Calculated properties

Compound & Space group & Theory & Result \\
\hline
Br8 La6 Te1 & R-3 & r2SCAN+rVV10 & mean atomic volume 32.4 Å³ per atom \\
Li8 Nb2 O9 & P-1 & DFT (r2SCAN) & C11 213 GPa; C12 58.2 GPa; C13 38.3 GPa; C22 213 GPa; C23 69.2 GPa; C33 200 GPa \\